First-principles data

Within optB88-vdW//rev-vdW-DF2, the CN adlayer on the Si-terminated (10-11) surface of hexagonal MoSi2 (1.07 nm² cell) (remark: not checked against measurements; the surface itself rearranges; may be far too high, as forms that rebuild the surface were set aside) is found to have an E_f/adsorbate (mean) at 14.1 per nm², gas references CH4, NH3 and H2 of 2.57 eV.
Within optB88-vdW//rev-vdW-DF2, an adlayer of NH2 on Ru(0001) (1.02 nm² cell) (remark: the surface itself rearranges; at best metastable in rev-vdW-DF2; lies above a mixture of thinner and denser layers in rev-vdW-DF2) is found to have an E_f per adsorbate at 14.7 nm⁻² (average, referenced to NH3(g) and H2(g)) of 0.19 eV.
CHC-covered Mo(110) (1.12 nm² cell) was studied in optB88-vdW//rev-vdW-DF2, where its E_f per adsorbate at 6.2 nm⁻² (average, referenced to CH4(g) and H2(g)) equals 1.46 eV and its E_f per adsorbate at 7.1 nm⁻² (average, referenced to CH4(g) and H2(g)) equals 1.56 eV.
Within RPBE//rev-vdW-DF2, I/C49-TiSi2(021) (atomic adlayer, Si-terminated substrate, a < c < b) (1.36 nm² cell) (remark: not checked against measurements) is found to have an E_form per adsorbate (mean, 6.6 nm⁻², I2(g) reference) of -0.90 eV and an E_form per adsorbate (mean, 7.4 nm⁻², I2(g) reference) of -0.80 eV.